First-principles data

ωB97X-D3(BJ) predicts that gaseous Cu(nacnac)(NCMe)⁻ (doublet, anion of: (acetonitrile)(N,N'-dimethyl-2,4-pentanediiminato)copper) (remark: the ion is at best metastable) has a center-to-ligand d_min(Cu–N) of 2.017 Å, a longest centre–ligand distance r_max(Cu–N) of 2.759 Å, a smallest angle subtended at copper by two bonded nitrogen atoms of 95 ° and a max. bond angle N-Cu-N of 161 °.